Calculated properties

- amorphous InGaZnO<sub>4</sub> with a low mass density of 5.24 g cm⁻³, Ga atom (bonded to 4 O; 2.65 Å from the defect) at an O vacancy (charge +2; the missing O was bonded to 2 Ga and 1 Zn; nearest metals Zn at 1.7 Å, Ga at 2.6 Å, Ga at 2.8 Å, Ga at 3.6 Å and Ga at 3.7 Å): LAK on r2SCAN geometries (remark: such values missed their lab check; a learned potential made the glass; includes a lasting rearrangement of the glass) quadrupole coupling C_Q of ⁷¹Ga 24.8 MHz